Computed values

BaLa2PdO5 in P4/mbm, #127 by HSE06 -> computed band gap 4.33 eV
Pb5S2SeTe2 in R-3m, #166 by PBEsol -> computed band gap 0.34 eV
RbPbBi in P63mc, #186, +3% equibiaxial strain in (11-20) by HSE06 -> computed smallest direct gap 0.518 eV, energy relative to the unstrained cell 7.230 meV/atom, mean in-plane stress, positive in tension 0.899 GPa
Ni2SnSb in P-6m2, +2.25% biaxial strain in the (11-20) plane, other dimensions held by r2SCAN -> reflectance at 589 nm 53.24 %, refractive index at 589 nm 2.547, extinction coefficient at 589 nm 3.034, refractive index at 193 nm 1.112, extinction coefficient at 193 nm 2.056